{"compound": "Ti3SnO8", "space_group": "P2", "method": "r2SCANh", "volume [Å³ per atom]": 11}